First-principles data

Within PET-OMat-S (machine-learned potential), a (100)-oriented monoclinic CuCo surface [C2/m] (slab thickness = 12.3 Å) is found to have a surface energy σ of 1.6 J m⁻².
Within DFT-PBEsol, a (010)-oriented monoclinic ordered Cd0.75Zn0.25Te surface [Cm] (slab thickness = 4.5 Å) is found to have an ionisation energy of 5.6 eV.
A neutral C vacancy (next to 1 Si and 3 Ti) in TiSiC2 [P63mc] (32-atom cell) was studied in DFT-PBE (remark: doubtful: the moment doesn't fit the electron count, so bands are partly filled on this k-mesh), where its total spin magnetic moment of the cell equals 1.123 μB and its largest local magnetic moment (spin contribution) equals 0.228 μB.
P_S (next to 3 Sn) in trigonal SnTiS2Te2 [P3m1] (1/8 substitution) was studied in PBE+D3(BJ), where its electronic density of states near the Fermi level (within about 0.4 eV) equals 0.457 states/eV per atom.